Simulation summary

At the PET-MAD-S 1.6 (machine-learned potential) level, ZrAuSb (Pnma) (remark: without LO-TO splitting) shows a top optical phonon of 192 cm-1.